orthorhombic AgCo3Nb2 in Ama2, #40 / PBEsol / Θ_D (elastic): 370.1 K
CaPtP in P-3m1, neutral Ca vacancy, 54-atom cell / r2SCAN+SOC / density of states within about 0.4 eV of the Fermi energy: 0.440 states/eV per atom
orthorhombic ordered Co2WSi0.5Ge1.5 in Amm2, #38 / r²SCAN (remark: doubtful: the cell and its end members may not have kept one structure) / excess enthalpy over a mechanical mixture of I4/mmm Co2WSi2 and I4/mmm Co2WGe2: -2.960 meV atom⁻¹
tetragonal ordered Hf0.5Zr0.5NiGe2 in P4mm, #99 / HSE06 / density of states within about 0.4 eV of the Fermi energy: 0.425 states/eV per atom